First-principles data

a-InGaZnO$_4$ (low density, 5.53 g/cc), O atom (bonded to 1 In, 1 Ga and 1 Zn; 3.78 Å from the defect) at interstitial H (charge -1; as a hydroxyl; nearest metals Zn at 2.4 Å, Zn at 2.5 Å, Zn at 2.6 Å, In at 3.3 Å and Ga at 3.4 Å) by r2SCAN (remark: such values missed their lab check; a learned potential made the glass; it may ionize in a larger cell; metals trap two of the electrons, and in HSE06 such forms are almost never as stable as charge +1; includes a lasting rearrangement of the glass) -> quadrupole coupling C_Q of ¹⁷O 3.78 MHz, field-gradient asymmetry η 0.70